Relaxed structures from a DFT study of an N vacancy near the interface of Si3N4 on GaN(1-100)

They can include metastable forms and reference structures, such as a clean host or a free molecule. Learned potentials proposed many of the starting structures, and made any amorphous part.

A periodic cell (Ga80H18N149Si50, charge +2, net moment 1 μB), relaxed in HSE06:
297
Lattice="12.7344 0 0 0 10.3688 0 -0.7444 -0.0573 24.4299" pbc="T T T"
H 7.713 9.918 0.018
Ga 4.694 2.387 0.493
Ga 7.776 2.598 0.484
N 1.257 4.521 0.531
Ga 1.449 2.437 0.614
Ga 10.91 2.501 0.607
N 4.537 4.414 0.579
N 7.656 4.612 0.705
N 1.478 9.679 0.724
N 10.848 9.692 0.728
N 10.789 4.506 0.76
Ga 1.344 7.727 0.881
Ga 4.534 7.713 0.896
Ga 10.853 7.723 0.933
N 4.756 9.666 0.877
Ga 7.704 7.719 0.981
N 7.782 9.655 0.999
Ga 2.919 5.126 1.547
N 3.079 1.923 1.583
N 12.537 1.934 1.56
N 6.257 1.975 1.609
N 9.319 1.965 1.592
Ga 12.549 10.348 1.561
Ga 6.082 5.12 1.716
Ga 12.445 5.145 1.655
Ga 3.07 10.336 1.704
Ga 6.232 0.039 1.825
Ga 9.355 0.023 1.78
Ga 9.245 5.155 1.766
N 2.924 7.065 1.781
N 6.088 7.056 1.832
N 12.473 7.096 1.783
N 9.289 7.088 1.871
Ga 12.534 2.547 3.448
Ga 3.017 2.558 3.446
N 2.953 4.508 3.418
N 12.536 9.713 3.437
Ga 6.186 2.567 3.484
Ga 9.335 2.563 3.485
N 6.129 4.505 3.532
N 12.505 4.501 3.477
N 2.999 9.691 3.517
N 9.304 4.503 3.563
Ga 2.954 7.723 3.586
Ga 6.126 7.744 3.625
Ga 12.507 7.748 3.587
N 6.179 9.708 3.614
N 9.365 9.717 3.58
Ga 9.321 7.755 3.653
N 1.404 1.929 4.379
N 4.587 1.931 4.419
N 7.763 1.932 4.443
N 10.949 1.932 4.405
Ga 1.374 5.142 4.405
Ga 4.528 5.148 4.435
Ga 1.388 10.341 4.401
Ga 10.977 10.347 4.443
Ga 10.923 5.146 4.455
Ga 7.718 5.157 4.484
N 1.36 7.097 4.487
N 4.534 7.098 4.514
N 7.72 7.107 4.53
N 10.926 7.101 4.514
Ga 4.568 10.347 4.475
Ga 7.772 10.351 4.499
Ga 1.399 2.559 6.247
N 1.389 9.703 6.247
Ga 4.582 2.571 6.276
Ga 7.765 2.569 6.294
Ga 10.952 2.557 6.272
N 1.391 4.512 6.258
N 4.56 4.521 6.282
N 7.739 4.516 6.312
N 10.931 4.508 6.295
Ga 1.375 7.742 6.309
Ga 7.736 7.749 6.349
Ga 10.928 7.739 6.337
Ga 4.556 7.751 6.333
N 4.564 9.709 6.3
N 7.771 9.704 6.31
N 10.969 9.699 6.279
Ga 6.17 -0.013 7.186
N -0.183 1.922 7.209
N 2.983 1.936 7.204
N 6.172 1.943 7.227
N 9.366 1.927 7.219
Ga -0.199 5.138 7.203
Ga 9.333 5.145 7.233
Ga 2.974 5.156 7.212
Ga 6.151 5.162 7.231
N -0.211 7.093 7.23
N 2.962 7.11 7.234
N 9.328 7.098 7.249
Ga -0.178 10.334 7.203
Ga 2.965 10.349 7.192
Ga 9.374 10.339 7.19
N 6.144 7.115 7.26
Ga 3 2.589 9.047
Ga -0.223 7.729 9.05
N -0.162 9.687 9.045
N 2.98 9.719 9.03
N 6.182 9.731 9.001
N 9.371 9.687 9.006
Ga -0.172 2.542 9.065
Ga 6.191 2.598 9.074
Ga 9.375 2.559 9.068
N -0.189 4.493 9.05
N 3.002 4.538 9.069
N 6.174 4.541 9.078
N 9.322 4.507 9.084
Ga 9.307 7.73 9.079
Ga 2.972 7.761 9.052
Ga 6.155 7.774 9.085
Ga 4.592 0.037 9.877
Ga 7.786 -0.013 9.892
Ga 10.959 10.296 9.927
N 1.432 1.919 10.028
N 10.975 1.886 10.013
N 4.583 1.998 10.009
N 7.796 1.954 10.03
Ga 1.398 5.138 9.976
Ga 10.936 5.103 9.964
Ga 4.601 5.189 10.013
N 1.372 7.099 9.96
N 4.554 7.139 9.997
N 10.909 7.055 9.954
Ga 1.417 10.332 10
Ga 7.737 5.163 10.055
N 7.717 7.114 10.057
N 10.976 9.599 11.717
N 7.797 9.702 11.669
N 4.648 9.788 11.653
Ga 4.619 2.691 11.846
N 10.934 4.418 11.79
N 1.429 4.479 11.819
Ga 10.848 7.655 11.765
Ga 1.326 7.751 11.752
Ga 4.513 7.835 11.792
Ga 1.484 2.534 11.862
Ga 11.01 2.48 11.857
Ga 7.827 2.614 11.877
N 4.651 4.639 11.886
N 7.702 4.56 11.941
Ga 7.672 7.776 11.903
N 1.456 9.713 11.876
Ga 6.253 0.059 12.554
N -0.279 6.988 12.633
N 6.212 1.98 12.662
Ga -0.203 4.986 12.734
N 2.875 7.125 12.729
Ga 9.392 10.151 12.651
Ga 3.175 -0.022 12.761
N -0.088 1.857 12.846
Ga 9.369 4.984 12.813
Ga 2.986 5.194 12.759
N 9.286 6.967 12.8
Ga -0.2 10.247 12.764
N 9.47 1.739 12.887
N 3.1 1.95 12.948
N 6.024 7.39 12.959
Ga 6.15 5.325 13.054
H 6.181 2.161 13.665
Si 2.688 8.019 14.243
N 3.869 9.192 14.155
H 11.898 9.914 14.152
Si -0.278 7.49 14.278
N 9.003 9.239 14.26
N 9.37 3.915 14.437
N -0.304 4.059 14.406
N 3.251 4.381 14.408
Si 5.475 8.57 14.369
N 6.393 9.987 14.386
Si 0.004 2.427 14.512
Si 9.298 7.575 14.469
Si 9.569 2.236 14.571
Si 3.041 2.694 14.582
N 1.071 8.538 14.606
N 6.072 5.034 15.018
N 10.906 7.543 14.969
H 11.355 0.692 15.17
Si 7.883 10.064 15.205
N 1.543 2.178 15.318
N 0.325 6.37 15.384
N 11.334 1.685 15.464
Si 4.535 4.455 15.537
N 8.443 6.37 15.548
N 8.592 1.272 15.656
N 2.866 7.23 15.742
N 4.366 2.67 15.78
Si -0.338 4.934 15.848
N 5.588 7.608 15.79
Si 9.199 4.751 15.906
H 10.978 7.289 15.944
Si 6.767 6.336 16.075
Si 1.259 7.553 16.106
H 7.3 3.647 16.445
N 10.812 4.909 16.54
N 7.691 9.109 16.589
Si 4.202 7.141 16.72
H 6.723 8.826 16.709
N 2.3 0.127 16.913
N 8.215 3.636 16.893
Si 1.785 1.8 17.003
N 4.292 5.398 16.995
H 1.583 5.145 17.136
N 0.659 4.745 17.243
Si 8.569 1.961 17.295
Si 11.541 1.456 17.417
Si 4.504 2.248 17.445
N 0.73 8.142 17.576
H 9.922 9.804 17.671
N 12.045 10.168 17.712
Si 1.049 9.828 17.846
N 0.304 2.177 17.883
N 4.82 0.609 18.035
N 6.592 6.284 17.973
Si 8.531 9.515 17.988
N 10.127 2.207 18.125
N 2.921 2.533 18.072
Si 10.959 5.41 18.148
N 3.858 8.101 18.133
Si 3.478 9.833 18.113
N 5.653 3.309 18.243
N 7.761 0.741 18.337
Si 5.35 5.104 18.302
N 10.932 7.116 18.317
Si 11.964 8.44 18.355
Si 0.453 3.787 18.622
H 2.297 6.227 18.688
N 9.433 5.17 18.996
N 8.477 8.114 18.989
Si 6.228 0.304 19.053
N 11.662 4.213 19.227
Si 6.88 7.541 19.299
N 2.098 9.822 19.256
Si 10.057 3.552 19.399
Si 3.346 6.944 19.397
Si 9.568 6.883 19.4
N 6.066 9.037 19.411
Si 2.778 2.862 19.778
N 1.683 4.204 19.763
N 4.633 5.779 19.767
Si 5.815 2.769 19.906
H 7.499 4.384 19.888
N -0.311 8.763 19.972
H 12.031 1.377 20.176
H 5.418 8.976 20.191
H 2.105 0.776 20.416
N 6.056 1.185 20.527
N 4.301 3.172 20.484
Si 1.415 8.841 20.478
N 6.959 3.851 20.569
N 1.928 1.725 20.724
N 2.613 7.644 20.811
N 9.487 2.921 20.939
N 10.015 6.958 21.014
N 6.863 7.233 21.011
N 11.914 1.196 21.176
Si 4.621 4.707 21.159
H 10.716 6.256 21.235
H 6.793 6.27 21.295
Si 11.976 9.686 21.347
Si 1.621 4.799 21.377
Si 10.179 1.524 21.645
Si 0.798 1.98 21.948
Si 7.968 3.297 21.884
H 11.198 4.199 21.91
N 0.786 9.507 21.937
N 3.171 4.845 22.003
N 0.713 3.626 22.211
Si 5.872 1.025 22.314
N 1.001 6.131 22.33
Si 9.781 7.883 22.393
Si 6.912 8.267 22.463
N 10.902 9.211 22.513
Si 2.416 7.37 22.559
N 5.486 4.857 22.679
N 8.484 9.029 22.701
N 5.743 9.597 22.671
N 11.233 4.62 22.823
N 7.093 2.143 22.905
N 8.356 4.661 22.853
N 2.739 9.099 23.165
N 4.43 1.244 23.334
N 9.994 1.399 23.343
Si 0.147 4.858 23.254
N 0.968 1.298 23.476
Si 3.965 5.18 23.469
Si 6.895 5.345 23.534
Si 1.287 9.988 23.488
Si 9.745 10.066 23.47
Si 9.842 5.17 23.587
Si 4.205 9.907 23.556
N 3.564 6.792 23.673
N 9.955 6.843 23.707
N 6.827 7.037 23.662
H 0.44 7.372 23.819

A periodic cell (Ga160H36N299Si100, charge +1), relaxed in HSE06:
595
Lattice="12.7344 10.3688 0 -12.7344 10.3688 0 -0.7444 -0.0573 24.4299" pbc="T T T"
H -5.018 9.902 0.01
Ga -8.058 12.786 0.45
Ga 4.679 12.772 0.45
Ga 7.783 12.951 0.45
Ga -1.799 2.419 0.533
N 4.548 4.476 0.51
Ga -4.949 12.941 0.452
N 4.55 14.82 0.524
N -11.314 9.6 0.614
N 1.419 9.605 0.628
Ga -1.804 12.793 0.565
Ga 1.46 2.517 0.664
N -5.052 4.598 0.7
N 1.286 4.563 0.702
N 10.839 9.673 0.682
Ga 1.458 12.885 0.656
N -1.913 14.81 0.748
N 1.283 14.928 0.66
N -5.05 14.957 0.672
N -1.914 4.43 0.772
N -1.907 9.667 0.76
N 4.72 9.685 0.835
Ga -8.192 7.731 0.917
Ga 1.268 7.681 0.919
Ga 4.536 7.746 0.916
Ga 7.708 7.69 0.942
N -8.008 9.674 0.852
Ga 1.269 18.041 0.891
Ga -1.904 18.073 0.918
Ga -5.027 7.7 0.972
Ga -1.908 7.703 0.964
N -4.972 9.64 0.993
N 7.761 9.631 0.966
Ga -0.201 10.324 1.546
Ga 12.534 10.32 1.518
N 9.331 12.299 1.541
N -0.195 1.905 1.558
Ga 2.945 5.13 1.577
Ga -9.709 10.329 1.636
Ga 3.025 10.333 1.641
N -9.643 12.291 1.6
N -6.489 12.349 1.576
N -3.411 12.308 1.57
N -0.189 12.278 1.575
N 3.088 12.291 1.6
N 6.249 12.344 1.572
Ga 2.94 15.493 1.563
Ga -3.466 5.124 1.748
Ga -0.296 5.128 1.703
Ga 6.1 5.118 1.669
Ga 9.346 10.36 1.726
Ga -3.466 15.491 1.73
Ga -0.296 15.5 1.683
Ga 6.094 15.484 1.684
N 2.902 17.442 1.744
N -6.645 7.052 1.835
N 2.906 7.08 1.755
N 6.092 7.054 1.818
Ga -6.525 10.411 1.795
Ga -3.398 10.372 1.772
Ga 6.213 10.405 1.778
N -0.323 17.458 1.838
N -3.469 7.06 1.9
N -0.321 7.087 1.863
N -3.46 17.429 1.866
Ga -0.215 2.529 3.437
Ga 3.021 2.552 3.447
N 2.97 4.506 3.441
N -0.21 9.709 3.443
Ga -0.213 12.902 3.446
Ga 3.017 12.921 3.446
Ga 6.176 12.928 3.45
Ga 9.336 12.911 3.442
N 2.961 14.875 3.432
N -0.211 20.076 3.419
N -0.244 4.481 3.522
N -9.76 9.691 3.471
N 2.974 9.692 3.476
N 9.352 9.702 3.545
Ga -6.556 12.932 3.455
Ga -3.403 12.919 3.46
N -6.607 14.873 3.499
N -3.434 14.859 3.544
N -0.245 14.854 3.506
N 6.121 14.868 3.509
N -3.434 4.482 3.555
Ga -6.614 7.742 3.618
Ga -0.258 7.749 3.632
Ga 2.936 7.727 3.571
Ga 6.125 7.74 3.605
Ga 9.307 7.738 3.637
N -6.573 9.706 3.59
N -3.388 9.705 3.582
N 6.161 9.704 3.575
Ga -0.259 18.117 3.611
Ga 2.932 18.094 3.561
Ga -3.432 7.742 3.664
N -1.801 1.916 4.391
N 1.399 1.924 4.37
Ga 1.371 5.132 4.407
Ga 4.537 5.147 4.427
Ga -11.361 10.338 4.378
Ga -8.187 10.342 4.443
Ga -1.775 10.34 4.438
Ga 1.377 10.341 4.39
Ga 4.551 10.341 4.439
Ga 10.958 10.335 4.417
N -8.144 12.294 4.414
N -4.981 12.296 4.425
N -1.801 12.29 4.405
N 1.399 12.294 4.38
N 4.587 12.293 4.41
N 7.757 12.29 4.406
Ga 1.367 15.502 4.402
Ga 4.528 15.515 4.425
Ga -5.024 5.144 4.462
Ga -1.828 5.131 4.464
N -8.219 7.1 4.493
N -5.035 7.096 4.535
N -1.836 7.088 4.542
N 1.354 7.091 4.489
N 4.524 7.101 4.492
N 7.707 7.096 4.521
Ga -4.982 10.347 4.485
Ga 7.758 10.342 4.461
Ga -5.021 15.515 4.46
Ga -1.827 15.503 4.457
N -1.836 17.458 4.527
N 1.348 17.46 4.478
Ga 1.389 2.553 6.235
N -11.358 9.697 6.227
N 1.376 9.697 6.238
Ga 1.386 12.923 6.241
Ga -1.799 2.546 6.255
N -5.012 4.507 6.292
N -1.821 4.497 6.3
N 1.384 4.506 6.258
N 4.558 4.517 6.273
Ga -8.197 7.747 6.316
Ga -5.017 7.744 6.346
Ga 1.366 7.736 6.308
Ga 4.543 7.746 6.316
Ga 7.72 7.741 6.335
N -8.188 9.705 6.274
N -4.983 9.7 6.3
N -1.782 9.693 6.278
N 4.545 9.704 6.269
N 7.752 9.696 6.277
N 10.952 9.691 6.259
Ga -8.158 12.934 6.265
Ga -4.984 12.931 6.28
Ga -1.799 12.918 6.268
Ga 4.571 12.934 6.26
Ga 7.751 12.928 6.261
N -5.009 14.878 6.295
N -1.822 14.867 6.298
N 1.378 14.876 6.256
N 4.548 14.886 6.271
Ga -1.829 18.101 6.338
Ga 1.362 18.105 6.299
Ga -1.827 7.733 6.351
N -0.196 1.914 7.186
Ga -3.422 5.136 7.223
Ga -0.212 5.13 7.195
Ga 2.969 5.15 7.204
N -6.612 7.111 7.247
N -0.222 7.087 7.226
N 2.954 7.105 7.225
N 6.128 7.109 7.247
Ga -9.784 10.344 7.175
Ga -3.379 10.333 7.184
Ga -0.192 10.328 7.196
Ga 2.953 10.343 7.179
Ga 6.151 10.349 7.159
Ga 9.353 10.332 7.165
Ga -6.586 10.352 7.173
N -9.758 12.3 7.189
N -6.575 12.307 7.224
N -3.387 12.289 7.212
N -0.197 12.284 7.202
N 2.972 12.3 7.193
N 6.159 12.304 7.201
N 9.346 12.286 7.19
Ga -6.593 15.523 7.226
Ga -3.419 15.505 7.229
Ga -0.215 15.5 7.198
Ga 2.962 15.519 7.204
Ga 6.137 15.525 7.216
N -3.429 17.458 7.244
N -0.226 17.455 7.219
N 2.947 17.473 7.222
Ga -0.194 20.696 7.182
N -3.429 7.091 7.251
Ga -0.187 2.533 9.046
Ga -3.384 2.551 9.043
N -0.205 4.485 9.034
Ga -0.237 7.72 9.046
Ga -9.782 7.756 9.041
Ga 2.958 7.753 9.046
N -9.771 9.712 9.011
N -6.575 9.727 8.988
N -3.381 9.68 8.999
N -0.178 9.68 9.036
N 2.962 9.711 9.016
N 6.157 9.72 8.972
N 9.346 9.678 8.978
Ga -9.747 12.951 9.034
Ga 2.982 12.951 9.037
N -0.208 14.853 9.042
Ga -0.241 18.092 9.04
N -0.18 20.049 9.022
N -3.437 4.499 9.065
N 2.992 4.531 9.054
Ga -3.445 7.722 9.08
Ga -6.601 7.77 9.073
Ga 6.136 7.765 9.075
Ga -3.379 12.919 9.065
Ga -0.189 12.902 9.06
Ga -6.564 12.959 9.078
Ga 6.172 12.96 9.05
N -6.579 14.902 9.072
N -3.432 14.866 9.077
N 2.982 14.9 9.058
N 6.151 14.904 9.055
Ga -3.449 18.092 9.073
Ga -1.819 5.091 9.947
N -1.839 7.046 9.944
Ga -4.969 10.348 9.883
Ga -1.79 10.284 9.924
Ga 10.936 10.292 9.899
Ga -8.166 10.404 9.871
Ga 4.575 10.399 9.863
Ga 7.76 10.351 9.866
N -1.843 17.416 9.939
N 1.353 17.461 9.947
N -1.782 1.878 9.968
N 1.423 1.911 9.993
Ga 1.383 5.13 9.96
Ga -5.021 5.154 10.039
Ga 4.582 5.175 10.017
N -8.199 7.133 9.98
N -5.039 7.108 10.04
N 1.358 7.093 9.95
N 4.538 7.127 9.988
N 7.698 7.103 10.045
Ga -11.335 10.326 9.985
Ga 1.401 10.321 9.996
N -1.777 12.243 10.002
N -4.958 12.313 10.026
N 1.416 12.279 10.018
N 7.767 12.315 9.991
N -8.174 12.363 10.017
N 4.564 12.359 9.989
Ga -1.816 15.465 9.959
Ga 1.378 15.501 9.97
Ga 4.584 15.551 10
Ga -5.016 15.522 10.053
N 7.764 9.689 11.636
N -8.112 9.787 11.645
N 4.626 9.778 11.636
N -1.769 9.578 11.709
N 10.945 9.598 11.681
N -4.956 9.69 11.656
Ga 1.301 18.117 11.744
Ga -1.756 2.461 11.825
Ga 1.466 2.525 11.837
N -1.829 4.403 11.755
N 1.414 4.469 11.784
Ga -1.894 7.631 11.766
Ga 1.305 7.731 11.752
Ga -8.242 7.831 11.778
Ga 4.491 7.824 11.787
Ga 4.596 13.051 11.833
N -1.816 14.774 11.777
N 1.405 14.84 11.81
Ga -1.905 18.027 11.753
N -5.066 4.553 11.906
N 4.619 4.623 11.889
Ga -5.079 7.762 11.892
Ga 7.654 7.769 11.897
N -11.297 9.703 11.851
N 1.436 9.698 11.866
Ga -1.739 12.837 11.851
Ga 1.465 12.895 11.857
Ga -8.161 13.044 11.88
Ga -4.928 12.968 11.879
Ga 7.809 12.969 11.851
N -5.057 14.914 11.931
N 4.628 14.997 11.864
Ga -6.502 10.416 12.543
Ga 6.234 10.42 12.54
N -0.29 6.954 12.633
Ga -3.358 10.127 12.641
Ga 9.361 10.159 12.617
N 6.186 12.341 12.635
N -0.303 17.354 12.624
Ga -0.229 4.956 12.704
N 2.857 7.108 12.718
Ga -12.963 10.257 12.738
N -6.547 12.338 12.663
Ga -0.225 15.352 12.738
Ga 2.969 15.554 12.743
N 2.859 17.482 12.697
N -0.092 1.86 12.76
Ga -3.395 4.962 12.792
Ga 2.947 5.172 12.763
N -3.465 6.951 12.771
Ga -0.216 10.229 12.766
Ga -9.592 10.342 12.766
Ga 3.156 10.339 12.751
N 9.387 12.118 12.792
N -0.103 12.214 12.831
Ga -3.386 15.338 12.8
N -3.459 17.317 12.773
N -6.729 7.378 12.934
N 6.005 7.378 12.942
N -3.28 12.085 12.867
N 3.079 12.309 12.937
Ga -6.599 5.308 13.038
N -9.693 12.306 12.987
Ga 6.119 5.313 13.052
H 6.172 12.524 13.638
H -6.569 12.508 13.668
N -8.877 9.172 14.136
N 3.841 9.178 14.132
H -0.797 20.216 14.112
Si -10.052 7.993 14.22
Si 2.66 8.003 14.234
N -3.746 9.207 14.243
N 8.958 9.213 14.2
H -0.837 9.915 14.157
Si -0.287 7.406 14.297
Si -7.272 8.554 14.35
Si -0.301 17.859 14.275
N -3.421 3.899 14.382
N -0.299 4.065 14.36
N 3.165 4.362 14.417
Si -3.448 7.54 14.449
Si 5.453 8.568 14.355
N -6.351 9.968 14.368
N 6.37 9.983 14.371
N -3.39 14.252 14.406
N -0.338 14.414 14.397
N 3.243 14.74 14.387
Si -3.459 17.93 14.444
Si -3.148 2.206 14.513
Si -0.101 2.402 14.464
Si -0.019 12.785 14.503
N 1.036 8.482 14.599
Si -3.169 12.576 14.559
Si 3.019 13.059 14.579
N 1.076 18.864 14.6
Si -9.826 13.047 14.656
N -1.842 7.5 14.951
N -6.722 15.383 15
N 6.056 15.392 14.995
N -1.854 17.904 14.963
N -1.562 1.789 15.121
Si -4.861 10.037 15.191
Si 7.878 10.055 15.185
H -1.397 11.046 15.157
N 1.52 12.562 15.309
N 1.401 2.159 15.4
N -1.426 12.043 15.434
N 0.297 16.705 15.358
H -1.555 0.872 15.549
Si 4.465 4.446 15.531
N -4.298 6.344 15.509
N 0.303 6.315 15.452
Si 4.521 14.818 15.526
N -4.321 16.702 15.491
N -4.163 11.613 15.629
N 8.591 11.609 15.63
N 2.847 7.215 15.721
N 2.877 17.531 15.688
N -7.151 7.594 15.76
N 5.56 7.594 15.758
N -8.471 13.048 15.817
N 4.331 13.04 15.788
Si -3.538 4.699 15.867
Si -0.348 4.845 15.861
H -1.787 7.24 15.927
Si -3.57 15.087 15.875
Si -0.368 15.279 15.853
H -1.785 17.687 15.948
Si -5.962 6.328 16.044
Si 6.743 6.324 16.042
Si 1.245 7.516 16.12
Si 1.274 17.856 16.073
H -5.477 13.981 16.395
N -1.945 4.899 16.524
N 7.692 9.045 16.537
H 7.345 13.915 16.495
N -1.962 15.229 16.521
N -5.054 9.089 16.579
Si -8.536 7.132 16.693
Si 4.178 7.155 16.702
H -6.022 8.802 16.691
H 6.714 8.82 16.683
N 2.28 10.508 16.841
N -4.565 13.975 16.85
N -4.453 3.572 16.895
N -10.526 10.492 16.911
N 4.244 5.408 16.98
Si 1.775 12.179 17.005
N 4.287 15.758 16.985
Si 1.603 1.77 17.147
H 1.595 4.861 17.115
N 0.655 4.499 17.23
H 1.544 15.513 17.163
Si -4.202 12.305 17.267
Si 8.669 12.258 17.3
N 0.626 15.096 17.262
Si -1.21 11.79 17.428
Si -8.335 12.634 17.482
Si 4.487 12.628 17.458
N 0.726 8.135 17.576
H 9.915 9.758 17.574
N -0.721 10.133 17.649
N 0.779 18.404 17.554
H -2.849 9.82 17.68
Si 1.016 9.843 17.788
N -6.118 6.289 17.908
N 6.594 6.264 17.9
Si 8.539 9.454 17.942
Si -11.712 9.732 17.867
N 0.29 12.525 17.865
Si -4.235 9.514 17.988
N -7.976 10.988 18.023
N 4.802 10.988 18.031
N -0.704 20.32 17.953
Si -1.868 5.407 18.131
N -8.897 8.109 18.082
N 3.812 8.148 18.086
Si -9.321 9.854 18.104
Si 3.419 9.887 18.095
N -2.645 12.532 18.079
N -9.907 12.908 18.148
N 2.903 12.914 18.107
Si -1.836 15.684 18.144
N 5.671 13.681 18.222
N 0.226 2.008 18.28
N -2.627 2.132 18.289
Si 5.334 5.118 18.256
N -1.846 7.113 18.31
N 7.756 11.03 18.296
N -5.031 11.102 18.318
N -7.146 13.687 18.251
Si 5.388 15.48 18.259
N -1.818 17.376 18.326
Si -0.779 8.416 18.365
Si -0.66 18.579 18.472
Si 0.431 14.115 18.641
Si -1.24 1.054 18.722
Si 0.36 3.713 18.721
H 2.297 6.213 18.781
N 8.469 8.048 18.943
H 2.339 16.562 18.853
N -3.389 5.183 18.986
N -4.285 8.126 19.001
Si 6.229 10.646 19.022
Si -6.571 10.676 19.035
N -3.352 15.44 19.002
N -1.158 4.264 19.232
N -10.654 9.844 19.244
N 2.028 9.955 19.192
N -1.116 14.512 19.199
Si -5.884 7.536 19.286
Si 6.86 7.51 19.263
Si -2.764 3.553 19.41
Si -3.197 6.888 19.42
Si 3.335 7.046 19.387
N -6.708 9.033 19.404
N 6.051 9.008 19.386
Si -2.705 13.805 19.405
Si -3.198 17.172 19.391
Si 3.419 17.372 19.413
N 4.701 5.901 19.693
N 4.761 16.225 19.718
Si 2.803 13.239 19.842
Si 2.745 2.909 19.866
N 1.552 4.186 19.915
H -5.2 4.38 19.914
Si 5.842 13.144 19.89
Si -6.953 13.169 19.924
N 1.601 14.504 19.864
H -5.167 14.668 19.869
N -0.358 8.75 19.978
H 5.352 8.934 20.119
N -0.151 18.734 20.077
H -7.376 8.963 20.166
N 11.04 10.823 20.366
Si -11.26 8.923 20.523
Si 1.35 9.064 20.472
N 6.05 11.547 20.501
N -6.777 11.559 20.515
N 4.353 13.628 20.466
N -8.438 13.685 20.511
N -5.708 14.149 20.561
N 6.979 14.219 20.588
N -9.933 7.814 20.815
N 2.645 7.877 20.75
N -3.273 2.846 20.931
N -3.23 13.034 20.896
H -0.681 13.578 20.887
H -0.669 3.368 20.966
N -2.752 6.91 21.038
N -5.862 7.244 21.007
N 6.87 7.216 20.985
N -10.612 12.194 21.01
N 2.211 12.171 21.019
N -2.784 17.228 21.013
Si 4.707 4.863 21.095
Si 4.772 15.152 21.111
H -2.051 6.192 21.232
H -2.098 16.504 21.237
Si -0.872 19.868 21.167
H -5.844 6.28 21.296
H 7.017 6.258 21.264
Si -1.01 9.675 21.316
N -0.593 12.674 21.335
H -9.928 11.569 21.411
Si 1.73 15.302 21.438
N -0.634 2.532 21.536
Si 1.699 4.996 21.46
H 2.954 11.686 21.509
Si -2.116 1.709 21.552
Si -2.073 11.885 21.616
N -12.052 9.769 21.812
N 0.616 9.834 21.836
N 3.295 5.298 21.863
Si -4.672 13.524 21.851
Si 8.029 13.596 21.881
N 3.326 15.494 21.884
Si 0.955 12.611 22.092
Si 0.953 2.322 22.151
N 1.085 6.393 22.344
Si -6.865 11.372 22.302
Si 5.892 11.369 22.29
N 1.146 16.708 22.339
Si -2.96 7.798 22.449
Si 6.928 8.248 22.431
H -1.234 14.243 22.386
Si -2.966 18.174 22.387
H -1.19 3.891 22.483
Si 2.553 7.453 22.456
Si -5.801 8.269 22.455
Si 2.587 17.804 22.503
N -1.772 19.407 22.521
N 8.503 9.01 22.649
N 1.105 14.232 22.571
N -7.194 15.234 22.647
N 1.204 3.922 22.663
N -4.216 9.025 22.669
N -1.737 8.974 22.688
N -7.003 9.584 22.673
N 5.73 9.574 22.653
N 5.572 15.222 22.677
N -4.29 14.918 22.827
N -1.326 15.156 22.819
N -4.297 4.585 22.871
N -1.305 4.828 22.882
N -5.615 12.441 22.901
N 7.116 12.464 22.904
N -10.062 9.166 23.107
N 2.656 9.19 23.072
N 10.133 11.677 23.188
N -8.321 11.615 23.304
N 4.424 11.613 23.283
N -2.597 11.675 23.286
Si 0.305 5.188 23.439
Si 4.044 5.319 23.421
Si 9.825 10.006 23.378
Si -11.529 10.074 23.386
Si 1.2 10.08 23.401
Si 0.294 15.513 23.386
Si 4.057 15.636 23.426
Si -5.748 5.328 23.526
Si -8.562 9.91 23.532
Si 4.164 9.909 23.508
Si -2.906 9.991 23.464
Si -5.755 15.666 23.485
N 1.017 1.385 23.559
Si -2.802 5.126 23.607
N 6.893 6.999 23.625
N 1.03 11.761 23.559
Si -2.808 15.487 23.57
N -9.022 6.896 23.666
N 3.691 6.949 23.655
N -5.858 7.026 23.651
N -2.841 17.152 23.723
N -2.898 6.778 23.781
H -0.007 6.79 24.104
H 0.001 17.172 24.058
H 6.962 9.834 24.412
